Simulation summary

CoPdNi2 in P3m1, (11-20) surface, 3.9 Å film
functional: EAM (force field)
surface energy: 1.94 J/m²